Computed values

Q: What does LDA give for a neutral missing Sn atom (VSn) in SnSi7 [#146] (32 atoms per supercell)?
A: The largest on-site spin moment is 0.000 μ_B.

Q: What does PBE give for Ti3MnO8 [P63mc]?
A: The largest on-site spin moment is 2.743 μ_B.

Task: estimate the PBE result for VNiSi [#216].
Answer: largest on-site spin moment 0.866 μ_B

Task: estimate the PBEsol result for a (11-20)-oriented surface of CeNiAs [#194] (4.0 Å thick film).
Answer: largest on-site spin moment 0.779 μ_B

Task: estimate the PBE result for Ta3VZr4C4N4 [#156] (remark: doubtful).
Answer: largest on-site spin moment 0.414 μ_B

Q: What does WC give for a neutral missing Ge atom (VGe) in a sheet of GST-124 (28 atoms per supercell)?
A: The largest on-site spin moment is 0.002 μ_B.

Task: estimate the r2SCAN+D3(BJ) result for Si12CN15 [P-6].
Answer: largest on-site spin moment 0.391 μ_B

Q: What does LDA give for the (100) surface of LiNiO2 [C2/m] (9.5 Å film)?
A: The largest on-site spin moment is 0.702 μ_B.